DFT-PBEsol predicts that CdKI3 (space group #221) (at 6 GPa) has a volume per atom of 34.0 Å³ per atom.